- Ti₃CrCN₃ (Cm), -3% uniaxial strain parallel to [001]: r²SCAN DOS within ~0.2 eV of EF 0.281 states/eV per atom, spin polarization around the Fermi energy -33.06 %, maximum atom-resolved spin moment 2.029 μB, strain energy per atom 13.24 meV atom⁻¹, axial stress under uniaxial loading (tensile positive) -15.11 GPa
- Mn₂Ni₄ZnSi (R3̄m): PBEsol DOS within ~0.2 eV of EF 0.619 states/eV per atom, spin polarization around the Fermi energy -23.63 %, maximum atom-resolved spin moment 3.145 μB
- RhCuAl₄ (I422), -2% uniaxial strain parallel to [110]: PBE DOS within ~0.2 eV of EF 0.395 states/eV per atom, strain energy per atom 2.413 meV atom⁻¹, axial stress under uniaxial loading (tensile positive) -2.616 GPa
- B2 MgPd: r²SCAN DOS within ~0.2 eV of EF 0.410 states/eV per atom
- AgCuNiSn (R3m), pressure: 10 GPa: r²SCAN DOS within ~0.2 eV of EF 0.372 states/eV per atom
- Mn3Fe3Sn2 (P4mm): LAK DOS within ~0.2 eV of EF 0.586 states/eV per atom, spin polarization around the Fermi energy -39.73 %, maximum atom-resolved spin moment 3.917 μB
- WMoN (R3m), pressure: 3 GPa: WC DOS within ~0.2 eV of EF 0.544 states/eV per atom, mean magnitude of the group velocity on the Fermi surface 4.079 10⁵ m/s
- ZrTaSi₂ (Pmc2₁): vdW-DF-cx DOS within ~0.2 eV of EF 0.440 states/eV per atom
- hexagonal nickel selenide, under biaxial strain of -1% in the (112̄0) plane: LDA DOS within ~0.2 eV of EF 0.605 states/eV per atom, strain energy per atom 1.740 meV atom⁻¹, average in-plane stress (tensile positive) -1.796 GPa
- SrBaPb2S6 (I-42m): PBEsol (remark: doubtful) DOS within ~0.2 eV of EF 0.060 states/eV per atom
- Ti5Al2C3 (R-3m), +1% biaxial strain in the (0001) plane: r²SCAN DOS within ~0.2 eV of EF 0.276 states/eV per atom
- DyCeFe₂Si₂ (P4mm), under biaxial strain of +1% in the (001) plane: PBEsol DOS within ~0.2 eV of EF 1.758 states/eV per atom, spin polarization around the Fermi energy -58.82 %, maximum atom-resolved spin moment 4.690 μB, strain energy per atom 2.368 meV atom⁻¹, average in-plane stress (tensile positive) 2.377 GPa